Calculated properties

| Formula | Symmetry | System | Functional | Remark | Result |
|---|---|---|---|---|---|
| monoclinic BaSnO3 | C2/c | (001) surface plane, thickness t = 11.0 Å | BLYP | doubtful: it includes the strain energy of another functional's geometry | surface energy 0.42 J/m² |
| hexagonal CsRbY2Se4 | P-6m2 | point defect V_{Se}⁰ (site 2 of 2), 32-atom supercell | HSE06 | - | calculated widest gap near the Fermi level 2.062 eV; calculated gap between filled and empty levels 0.490 eV; net spin moment of the cell 0.000 μB; largest spin moment on one atom 0.000 μB |
| TaCo2NiSi5 | - | (11-20) film, about 8 Å thick (on the ordered crystal's own axes) | PBEsol | - | density of states within about 0.2 eV of the Fermi level 0.498 states/eV per atom |
| Hf3ZrNb2V2N8 | P1 | - | r2SCAN | - | density 9.736 g/cm³; mean distance to the nearest neighbour 2.122 Å; lattice constant a 5.388 Å; lattice constant b 6.253 Å; lattice constant c 6.352 Å; mean distance from Hf to its 6 nearest neighbours 2.200 Å |